* cesium thallium silver chloride CsTlAg₂Cl₄ (space group I222, orthorhombic): r²SCAN shifted to the HSE06 gap with spin–orbit coupling long-wavelength limit of the optical refractive index n∞ 1.90, high-frequency relative permittivity 3.62, refractive index at 589 nm 1.96, zero-frequency electronic birefringence Δn(0) 0.060, refractive-index anisotropy at 589 nm 0.060, Abbe number (νd) 22
* BaC₂N₄Zn (space group Pbca, orthorhombic): r²SCAN shifted to the HSE06 gap long-wavelength limit of the optical refractive index n∞ 1.87, high-frequency relative permittivity 3.51, refractive index at 589 nm 1.91, zero-frequency electronic birefringence Δn(0) 0.169, refractive-index anisotropy at 589 nm 0.184, Abbe number (νd) 34
* gadolinium yttrium oxide Gd₃Y₁₃O₂₄ (space group P1, triclinic): r²SCAN shifted to the HSE06 gap long-wavelength limit of the optical refractive index n∞ 1.90, high-frequency relative permittivity 3.60, refractive index at 589 nm 1.93, zero-frequency electronic birefringence Δn(0) 0.000, refractive-index anisotropy at 589 nm 0.000, Abbe number (νd) 44
* rubidium calcium manganese iodide Rb₂CaMnI₆ (space group R-3, rhombohedral): r²SCAN+U+rVV10 shifted to the HSE06 gap long-wavelength limit of the optical refractive index n∞ 1.93, high-frequency relative permittivity 3.72, refractive index at 589 nm 1.99, zero-frequency electronic birefringence Δn(0) 0.010, refractive-index anisotropy at 589 nm 0.010, Abbe number (νd) 21
* Ba₂CaCu₂O₆Zn (space group P4/mmm, tetragonal): r²SCAN shifted to the HSE06 gap long-wavelength limit of the optical refractive index n∞ 2.27, high-frequency relative permittivity 5.14, refractive index at 589 nm 2.66, zero-frequency electronic birefringence Δn(0) 0.373, refractive-index anisotropy at 589 nm 0.827, photon energy at which the direct absorption coefficient reaches 1 μm⁻¹ 2.59 eV
* AcIN₂Np (space group P2₁/m, monoclinic): r²SCAN+rVV10 shifted to the HSE06 gap long-wavelength limit of the optical refractive index n∞ 2.48, high-frequency relative permittivity 6.14, refractive index at 589 nm 2.93, zero-frequency electronic birefringence Δn(0) 0.298, refractive-index anisotropy at 589 nm 0.746, photon energy at which the direct absorption coefficient reaches 1 μm⁻¹ 2.29 eV
* rubidium actinium protactinium sulfide Rb₂Ac₂PaS₆ (space group C2/m, monoclinic): r²SCAN+rVV10 shifted to the HSE06 gap long-wavelength limit of the optical refractive index n∞ 2.02, high-frequency relative permittivity 4.10, refractive index at 589 nm 2.15, zero-frequency electronic birefringence Δn(0) 0.145, refractive-index anisotropy at 589 nm 0.244, photon energy at which the direct absorption coefficient reaches 1 μm⁻¹ 2.24 eV
* barium vanadium fluoride BaV₂F₁₂ (space group C2, monoclinic): r²SCAN+rVV10 shifted to the HSE06 gap long-wavelength limit of the optical refractive index n∞ 1.70, high-frequency relative permittivity 2.88, refractive index at 589 nm 1.73, zero-frequency electronic birefringence Δn(0) 0.017, refractive-index anisotropy at 589 nm 0.020, Abbe number (νd) 27
* CaAcPS (space group R3m): r²SCAN+rVV10 shifted to the HSE06 gap long-wavelength limit of the optical refractive index n∞ 2.65, high-frequency relative permittivity 7.01, refractive index at 589 nm 3.26, zero-frequency electronic birefringence Δn(0) 0.067, refractive-index anisotropy at 589 nm 0.109, photon energy at which the direct absorption coefficient reaches 1 μm⁻¹ 1.89 eV
* Au₄Br₃Cl (space group Cmm2, orthorhombic): r²SCAN+rVV10 shifted to the HSE06 gap long-wavelength limit of the optical refractive index n∞ 2.40, high-frequency relative permittivity 5.75, refractive index at 589 nm 2.55, zero-frequency electronic birefringence Δn(0) 0.108, refractive-index anisotropy at 589 nm 0.178, photon energy at which the direct absorption coefficient reaches 1 μm⁻¹ 3.02 eV
* calcium molybdenum oxide Ca₃MoO₆ (space group R-3, rhombohedral): r²SCAN shifted to the HSE06 gap long-wavelength limit of the optical refractive index n∞ 2.05, high-frequency relative permittivity 4.19, refractive index at 589 nm 2.12, zero-frequency electronic birefringence Δn(0) 0.028, refractive-index anisotropy at 589 nm 0.031, Abbe number (νd) 19
* lithium phosphide Li₂P₃ (space group C2/m, monoclinic): r²SCAN shifted to the HSE06 gap long-wavelength limit of the optical refractive index n∞ 2.86, high-frequency relative permittivity 8.17, refractive index at 589 nm 3.24, zero-frequency electronic birefringence Δn(0) 0.333, refractive-index anisotropy at 589 nm 0.516, photon energy at which the direct absorption coefficient reaches 1 μm⁻¹ 1.60 eV
* KBiGeS3 (space group P21/m): r²SCAN+rVV10 shifted to the HSE06 gap long-wavelength limit of the optical refractive index n∞ 2.86, high-frequency relative permittivity 8.16, refractive index at 589 nm 3.30, zero-frequency electronic birefringence Δn(0) 0.622, refractive-index anisotropy at 589 nm 1.341, photon energy at which the direct absorption coefficient reaches 1 μm⁻¹ 1.79 eV
* vanadium bromide VBr₂ (space group P-3m1, trigonal): r²SCAN+U+rVV10 shifted to the HSE06 gap long-wavelength limit of the optical refractive index n∞ 1.97, high-frequency relative permittivity 3.87, refractive index at 589 nm 2.01, zero-frequency electronic birefringence Δn(0) 0.066, refractive-index anisotropy at 589 nm 0.076, Abbe number (νd) 30
* cesium yttrium scandium selenide Cs₃YSc₂Se₆ (space group C2/m, monoclinic): r²SCAN+rVV10 shifted to the HSE06 gap long-wavelength limit of the optical refractive index n∞ 2.37, high-frequency relative permittivity 5.60, refractive index at 589 nm 2.55, zero-frequency electronic birefringence Δn(0) 0.091, refractive-index anisotropy at 589 nm 0.142, photon energy at which the direct absorption coefficient reaches 1 μm⁻¹ 3.16 eV
* AsClCo₂O₄ (space group P2₁/m, monoclinic): r²SCAN+U shifted to the HSE06 gap long-wavelength limit of the optical refractive index n∞ 1.85, high-frequency relative permittivity 3.40, refractive index at 589 nm 1.88, zero-frequency electronic birefringence Δn(0) 0.056, refractive-index anisotropy at 589 nm 0.060, Abbe number (νd) 36